Calculated properties

Ra2CuO3 in No. 63 was studied in r2SCAN+U, where its largest atomic moment equals 0.53 μB, its magnetisation equals 0.00 T and its lead of parallel spins over the best other order equals -84 meV per magnetic atom.

Within r2SCAN+U, InMoO2 in R-3m is found to have a largest atomic moment of 1.73 μB, a magnetisation of 0.00 T, a size of the spin polarisation at Fermi level of 0.00 % and a lead of parallel spins over the best other order of -88 meV per magnetic atom.

LiCuO2 in No. 166 was studied in r2SCAN+U, where its largest atomic moment equals 0.98 μB, its magnetisation equals 0.00 T and its lead of parallel spins over the best other order equals -11 meV per magnetic atom.

Within r2SCAN+U, Fe2Cr2As2O9 in No. 55 is found to have a largest atomic moment of 3.70 μB, a magnetisation of 0.00 T and a lead of parallel spins over the best other order of -140 meV per magnetic atom.